formula	space group	functional	remark	enthalpy of mixing ΔH_mix from the F-43m end members CdO and ZnO [meV atom⁻¹]
ordered Zn0.75Cd0.25O	#215	r2SCAN	doubtful: it includes the strain energy of another functional's geometry	24.10